First-principles data

formula & space group & system & method & remark & result \\
\hline
monoclinic Ni$_{4}$B$_{3}$ (nickel boride) & C2/c & - & GGA-PBE & - & density of states within about 0.4 eV of the Fermi level 0.428 states/eV per atom \\
Sb2SeTe2 & - & sheet & r²SCAN & - & electron effective mass 0.12 electron masses \\
trigonal Ti$_{2}$ZrS$_{3}$Se$_{3}$ & P3m1 & - & rev-vdW-DF2 & - & volume 21.2 Å³ per atom \\
trigonal Sn$_{3}$Si$_{5}$C$_{4}$Ge$_{4}$ & P3m1 & at 2.5 GPa & GGA-PBEsol & - & density of states within about 0.4 eV of the Fermi level 0.210 states/eV per atom \\
GeSi3O8 & Cmmm & +2.4% biaxial strain in the (001) plane, other dimensions held & PBE0@PBE & - & computed band gap 6.15 eV \\
Ni4Mg3Si3 & Pm & - & SevenNet-0 (machine-learned potential) & - & lowest optical phonon at the zone centre (negative if imaginary) 86.47 cm⁻¹ \\
tetragonal Gd-Co-In compound GdCo$_{9}$In$_{4}$ & I4/mcm & - & PBE+U & - & largest spin moment on one atom 6.990 μB \\
YTaO4 & Cmmm & - & GGA-PBEsol & doubtful & electron effective mass 0.83 electron masses \\